DFT (LDA) run on CrZrO3 [Pnma] (remark: not the ground state) finished: largest spin moment on one atom = 2.952 μB